Simulation summary

## Ba2Ag4In5 (Fmmm, #69)
r2SCAN results
V/N: 26.8 Å³/atom